DFT results

heavily strontium-doped ZnO (P63mc, 6.25% of the zinc replaced, 2.6×10²¹ dopant atoms/cm³), periodic array of neutral dopants, at the undoped r2SCAN lattice, no spin-orbit coupling by LAK on r²SCAN geometries (remark: not checked against measurements) -> doped-to-undoped conduction band velocity ratio at the filling level for one electron per dopant, corrected for supercell band folding 1.02, conduction-band unfolding weight at the nominal Fermi energy for one electron per impurity 88 %, Sr contribution to the conduction band at the energy reached by filling it with one electron per dopant 1.2 %, wavefunction weight of the undoped conduction band on the replaced atom, at the nominal Fermi level for one electron per impurity atom 2.7 %
*CH3NC(CH3)NC → *CH2NC(CH3)NC + *H over Ru(0001) by RPBE//rev-vdW-DF2 (remark: not checked against measurements) -> reaction energy with each species adsorbed separately -0.19 eV
transition state of the gas-phase reaction MoO2Br2 + SiF(OH)(OSiH3)2 → MoO(OSiF(OSiH3)2)(OH)Br2, singlet path; second reactant: a molecular model of a silanol beside a fluoride; surface modeled: silica by ωB97X-D3(BJ) -> breaking H–O bond length 1.26 Å, order of the breaking hydrogen-oxygen bond from Mayer analysis 0.36, Mo···O separation in the nascent bond 2.12 Å, Mo–O Mayer bond order (forming bond) 0.53, H···O separation in the nascent bond 1.17 Å, H–O Mayer bond order (forming bond) 0.52
a-Al2O3 slab with 7.2 surface OH per nm², dicarbonyl(methylcyclopentadienyl)(nitrosyl)molybdenum adsorbed on a full inhibitor layer of bis(dimethylamino)dimethylsilane (bound by SiMe2(NMe2)2 + H* → SiC4H12N* + C2H7N; 1.8 per nm²), 1.11 nm² cell by transition-state theory on HSE06-D3(BJ)//r²SCAN+rVV10 (remark: not checked against measurements; one patch of a glass that a learned potential made; the slab has a lower form; with estimated vibrations) -> Arrhenius desorption activation energy of the intact molecule at 250 °C 0.56 eV, log10 of the rate constant for non-dissociative desorption in s⁻¹ at 150 °C 11.2, log10 of the rate constant for non-dissociative desorption in s⁻¹ at 250 °C 12.5
Si3H8 adsorbed on Ru/Si-terminated CsCl-type RuSi(110) by optB88-vdW//rev-vdW-DF2 (remark: the same calculation in rev-vdW-DF2 missed its lab check on binding energies; an adsorbate has partly split) -> harmonic-oscillator adsorption free energy at 10 Pa, 200 °C -1.96 eV, harmonic-oscillator adsorption free energy at 10 Pa, 300 °C -1.65 eV, harmonic-oscillator adsorption free energy at 10 Pa, 400 °C -1.34 eV
amorphous La2Si2O7, reaction La-O + HF → La-F + H-O of one molecule with one La-O bond, at one 2.51 Å bond picked as typical, with the attacked La bonded to 7 O, and the leaving O to 1 Si and 2 La at angles of 97° and 136° to the bond by rev-vdW-DF2 on r²SCAN+rVV10 geometries (remark: the same calculation in r2SCAN+rVV10 missed its lab check on reaction energies; a learned potential made the glass; other bonds change too; the search is unsure in glasses with a metal; the molecule falls apart with no barrier) -> net reaction energy E_rxn (reference: molecule in vacuum and empty glass matrix, negative values favorable) -0.64 eV
bare amorphous InGaZnO4, Cl atom (in a molecule with no bond to the surface; bonded to 2 F) of intact adsorbed ClF3, coverage 0.86 per nm² by r²SCAN on r²SCAN+rVV10 geometries (remark: one small patch, and a learned potential made the glass; partly dissociated, with a bond stretched by over 18%; at best metastable, as a reacted form is lower; less sure, as electrons probably drifted into a level that the hole pulls down; a charge-transfer final state, so the main line may lie higher) -> final-state partial charge on Cl from Bader analysis, including the charge of the core hole 1.11 e, adsorbate's uptake of Bader electrons in response to core ionisation (overstates the charge transfer) 0.63
ligand dissociation MoO2(acac)* → acac* + MoO2* on the (321) facet of Mo, acac: acetylacetonate by rev-vdW-DF2 (remark: a lower path, on which other bonds change too, may exist; a much lower path may exist) -> r(Mo···O) of the scissile bond in the transition structure 2.74 Å, magnitude of the imaginary vibrational wavenumber at the saddle point, slab kept rigid 66 1/cm, total net Bader charge of the adsorbed species in the TS geometry -1.98 e, ZPE correction to the forward barrier 0.08 eV
gas-phase reaction Si(NH2)3(NMe2) → Si(NH2)2(NMe2) + NH2 by CCSD(T)//PBE0-D3(BJ) (remark: not checked against measurements) -> BDE_298 470.8 kJ mol⁻¹
one W atom on free-standing monolayer 1H-WS2 with a vacancy of one W and three of its S neighbours (cut from the upper face) by rev-vdW-DF2 on r²SCAN+rVV10 geometries (remark: the same calculation in r2SCAN+rVV10 missed its lab check) -> depth of the deepest binding site below the free-atom energy (positive if bound) 9.86 eV, energy of the most strongly bound site measured from the adatom state on the pristine sheet -8.24 eV
the aqueous oxidation of the Si-Si bond of SiH3-SiH3 (a cluster model of silicon) by H2O2 with H3O⁺, 3 further explicit waters, etchant at 1 mol/L, its parts already together, one-step oxidation by DLPNO-CCSD(T)/CBS//B3LYP-D4 plus ωB97M-V/SMD solvation (remark: this method missed its lab check; the change with temperature is unreliable) -> log₁₀(k_TST/s⁻¹) per bond (80 °C, [preassociated etchant] = 1 M) -7.0
amorphous HfO2 film surface carrying 6.7 fluorine atoms per nm², reaction Hf* + 4 F* + 4 Si(CH3)3(OCH3)(g) → Hf vacancy + Hf(OCH3)4(g) + 4 SiF(CH3)3(g) at a top Hf atom (originally bonded to 5 F and 1 O), 1.19 nm² cell by HSE06-D3(BJ)//r²SCAN+rVV10 (remark: r2SCAN+rVV10 missed its lab check on which materials etch; one patch of a glass that a learned potential made; the surface is metastable, as it has a lower form) -> overall reaction energy per removed atom 3.65 eV
ZB gallium(III) arsenide, (N_As + v_As) complex, charge 0, spin 1/2, about C1 symmetry, nucleus: Ga with 3 As at 2.49 to 2.60 Å and 1 Ga at 2.90 Å, 4.12 Å from the atom with the most spin by r²SCAN on HSE06 geometries (remark: this charge is never the stable one; the isotropic part lacks core polarization; in a test radical the isotropic part was over 25% off the all-electron value) -> gallium-69 contact hyperfine constant 315 MHz, anisotropic part (A∥ − a_iso)/2 of the ⁶⁹Ga hyperfine interaction 8.00 MHz
aqueous-phase scission of the molybdenum–oxygen bond in MoO2(OH)-OMoO2OH (a molecular model for MoO3) by H2O2 (whose oxygen–oxygen bond stays intact), 3 further explicit waters, etchant at 1 mol/L, a path on which the metal first binds the new group by ωB97M-V/C-PCM//B3LYP-D4 (remark: this method missed its lab check; no saddle was found, so a constrained structure stands in for it; includes the metal's uptake of water; the metal may hold too few waters; forms with a further bridge, which can be much lower, were left out) -> Gibbs free energy of the first transition state (Mo-O bond formation) relative to the separated reactants at 25 °C 43.6 kJ mol⁻¹
Al–Ge co-doped polar o-phase ZrO2 (Pca2_1) with Al on 6.25% and Ge on 3.12% of cation sites, compensated by vacancies on 1.56% of O sites, stress-free, one quasi-random Zr29Al2GeO63 cell by DFT (LDA) (remark: the polar phase is strongly distorted) -> mean static k value at fixed strain 32.1, κ along the long axis a (static, fixed strain) 20.6, ε22(0), electronic plus ionic, at fixed strain 28.7, static dielectric constant along the polar c axis at fixed strain 47.0
Gd-doped polar orthorhombic ZrO2 (Pca2₁) with Gd on 6.25% of cation sites and charge-compensating vacancies on 1.56% of O sites, (111) film at +1% biaxial strain, one quasi-random Zr30Gd2O63 cell, single domain, axis 1 the long one and 3 along the polarization as counted from fluorite by DFT (PBEsol) (remark: not checked against measurements) -> d33,f along the film normal 0.45 pm/V